Computed values

compound & symmetry & case & method & remark & result \\
\hline
Al & Fm-3m & unsupported Ø 1.98 nm nanowire with [110] axial orientation, made, 55 atoms per repeat, 300 K, current along the wire, by projection on atomic spheres & DFT (r2SCAN) & - & relative contribution of under-coordinated atoms to the ballistic conductance 44.0 % \\
NiSi & Pnma & freestanding 1.17-nm-thick (010)-oriented thin film, 7 atomic layers, 300 K, current along [100], by projection on atomic spheres & DFT (r2SCAN) & - & ballistic conductance projected onto layer 1 from the top (Ni + Si), normalized to the total 18.2 %; ballistic conductance projected onto layer 2 from the top (Ni + Si), normalized to the total 13.1 %; ballistic conductance projected onto layer 3 from the top (Ni + Si), normalized to the total 12.5 %; ballistic conductance projected onto layer 4 from the top (Ni + Si), normalized to the total 12.4 % \\
Al2Cu & I4/mcm & freestanding 0.99-nm-thick (110)-oriented thin film, 9 atomic layers, both faces Al-terminated and cut 1.35 Å above the next Al layer, with 4.9 O atoms/nm² adsorbed in an ordered layer on the top face, 300 K, current along [001], by projection on atomic spheres & DFT (r2SCAN) & - & fraction of the ballistic conductance carried by layer 6 from the top (Al) 4.5 %; fraction of the ballistic conductance carried by layer 7 from the top (Cu) 27.4 %; fraction of the ballistic conductance carried by layer 8 from the top (Al) 4.9 %; fraction of the ballistic conductance carried by layer 9 from the top (Al) 11.2 % \\
PtSi & Pnma & freestanding 1.12-nm-thick (100)-oriented thin film, 16 atomic layers, both faces Si-terminated and cut 0.96 Å above the next Pt layer, 300 K, current along [010], by projection on atomic spheres & DFT (r2SCAN) & - & fraction of the ballistic conductance carried by layer 1 from the top (Si) 4.5 %; fraction of the ballistic conductance carried by layer 2 from the top (Pt) 11.4 %; fraction of the ballistic conductance carried by layer 3 from the top (Pt) 10.7 %; fraction of the ballistic conductance carried by layer 4 from the top (Si) 2.8 %; fraction of the ballistic conductance carried by layer 5 from the top (Si) 2.7 %; fraction of the ballistic conductance carried by layer 6 from the top (Pt) 8.9 % \\
Ru & P63/mmc & freestanding 1.76-nm-thick (11-20)-oriented thin film, 13 atomic layers, 300 K, current along [0001], by projection on atomic spheres & DFT (r2SCAN) & magnetic here, unlike the bulk, perhaps spuriously; functionals differ widely on its moments & proportion of the total ballistic conductance G_bal in atomic plane 1, counting from the top 9.4 %; proportion of the total ballistic conductance G_bal in atomic plane 2, counting from the top 7.5 %; proportion of the total ballistic conductance G_bal in atomic plane 3, counting from the top 7.4 %; proportion of the total ballistic conductance G_bal in atomic plane 4, counting from the top 7.2 %; proportion of the total ballistic conductance G_bal in atomic plane 5, counting from the top 7.5 %; proportion of the total ballistic conductance G_bal in atomic plane 6, counting from the top 7.5 % \\
CoSi2 & Fm-3m & freestanding 3.07-nm-thick (111)-oriented thin film, 30 atomic layers, both faces Si-terminated and cut 0.77 Å above the next Co layer, 300 K, current along [10-1], by projection on atomic spheres & DFT (r2SCAN) & - & fraction of the ballistic conductance carried by layer 1 from the top (Si) 1.8 %; fraction of the ballistic conductance carried by layer 2 from the top (Co) 9.6 %; fraction of the ballistic conductance carried by layer 3 from the top (Si) 1.3 %; fraction of the ballistic conductance carried by layer 4 from the top (Si) 1.0 %; fraction of the ballistic conductance carried by layer 5 from the top (Co) 7.7 %; fraction of the ballistic conductance carried by layer 6 from the top (Si) 1.1 % \\
Ir & Fm-3m & freestanding 0.77-nm-thick (100)-oriented thin film, 4 atomic layers, 300 K, current along [011], by projection on atomic spheres & DFT (r2SCAN) & - & proportion of the total ballistic conductance G_bal in atomic plane 1, counting from the top 29.7 %; proportion of the total ballistic conductance G_bal in atomic plane 2, counting from the top 20.3 % \\
AlNi & Pm-3m & freestanding 3.06-nm-thick (111)-oriented thin film, 37 atomic layers, both faces Al-terminated, 300 K, current along [10-1], by projection on atomic spheres & DFT (r2SCAN) & - & fraction of the ballistic conductance carried by layer 1 from the top (Al) 0.7 %; fraction of the ballistic conductance carried by layer 2 from the top (Ni) 3.8 %; fraction of the ballistic conductance carried by layer 3 from the top (Al) 0.5 %; fraction of the ballistic conductance carried by layer 4 from the top (Ni) 5.4 %; fraction of the ballistic conductance carried by layer 5 from the top (Al) 0.4 %; fraction of the ballistic conductance carried by layer 6 from the top (Ni) 5.6 % \\
Cu & Fm-3m & freestanding 0.76-nm-thick (110)-oriented thin film, 6 atomic layers, 300 K, current along [1-10], by projection on atomic spheres & DFT (r2SCAN) & - & proportion of the total ballistic conductance G_bal in atomic plane 1, counting from the top 16.2 %; proportion of the total ballistic conductance G_bal in atomic plane 2, counting from the top 17.2 %; proportion of the total ballistic conductance G_bal in atomic plane 3, counting from the top 16.6 % \\
AlPt & P213 & freestanding 0.73-nm-thick (100)-oriented thin film, 6 atomic layers, both faces Al/Pt-terminated and cut 0.92 Å above the next Al/Pt layer, 300 K, current along the less conductive in-plane <100> axis, by projection on atomic spheres & DFT (r2SCAN) & - & ballistic conductance projected onto layer 1 from the top (Al + Pt), normalized to the total 18.9 %; ballistic conductance projected onto layer 2 from the top (Al + Pt), normalized to the total 20.1 %; ballistic conductance projected onto layer 3 from the top (Al + Pt), normalized to the total 13.2 %; ballistic conductance projected onto layer 4 from the top (Al + Pt), normalized to the total 13.7 %; ballistic conductance projected onto layer 5 from the top (Al + Pt), normalized to the total 17.1 %; ballistic conductance projected onto layer 6 from the top (Al + Pt), normalized to the total 17.0 % \\
CW & P-6m2 & unsupported Ø 1.19 nm nanowire with [10-10] axial orientation, made, 54 atoms per repeat, as W27C27, 300 K, current along the wire, by projection on atomic spheres & DFT (r2SCAN) & magnetic here, unlike the bulk, perhaps spuriously; the k-mesh may miscount a channel & relative contribution of under-coordinated atoms to the ballistic conductance 69.0 % \\
RhSi & P213 & free-standing 0.54 nm thick (111) film, 8 atomic layers, unlike faces with the top one Rh-terminated and cut 0.81 Å above the next Si layer, 300 K, current along [10-1], by projection on atomic spheres & DFT (r2SCAN) & - & fraction of the ballistic conductance carried by layer 1 from the top (Rh) 6.1 %; fraction of the ballistic conductance carried by layer 2 from the top (Si) 4.1 %; fraction of the ballistic conductance carried by layer 3 from the top (Rh) 36.8 %; fraction of the ballistic conductance carried by layer 4 from the top (Si) 0.7 %; fraction of the ballistic conductance carried by layer 5 from the top (Rh) 11.7 %; fraction of the ballistic conductance carried by layer 6 from the top (Si) 5.2 % \\
MoP & P-6m2 & freestanding 1.75-nm-thick (0001)-oriented thin film, 11 atomic layers, both faces Mo-terminated, with 5.5 H atoms/nm² adsorbed in an ordered layer on the top face, 300 K, current along [11-20], by projection on atomic spheres & DFT (r2SCAN) & - & ballistic conductance fraction on the H adatoms 0.2 %; fraction of the ballistic conductance carried by layer 1 from the top (Mo) 21.1 %; fraction of the ballistic conductance carried by layer 2 from the top (P) 1.1 %; fraction of the ballistic conductance carried by layer 3 from the top (Mo) 14.4 %; fraction of the ballistic conductance carried by layer 4 from the top (P) 1.0 %; fraction of the ballistic conductance carried by layer 5 from the top (Mo) 12.4 % \\
W & Im-3m & unsupported Ø 1.65 nm nanowire with [111] axial orientation, made, 37 atoms per repeat, 300 K, current along the wire, by projection on atomic spheres & DFT (r2SCAN) & - & relative contribution of under-coordinated atoms to the ballistic conductance 68.0 % \\
Nb & Im-3m & free-standing 1.52 nm diameter [100] nanowire, 33 atoms per repeat, 300 K, current along the wire, by projection on atomic spheres & DFT (r2SCAN) & magnetic here, unlike the bulk, perhaps spuriously; functionals differ widely on its moments; its moments gain little, and may vanish with more k-points; the k-mesh may miscount a channel & relative contribution of under-coordinated atoms to the ballistic conductance 62.0 % \\
Si2W & I4/mmm & unsupported Ø 0.8 nm nanowire with [100] axial orientation, made, 12 atoms per repeat, as W4Si8, 300 K, current along the wire, by projection on atomic spheres & DFT (r2SCAN) & very sensitive to the Fermi level & relative contribution of under-coordinated atoms to the ballistic conductance 97.0 % \\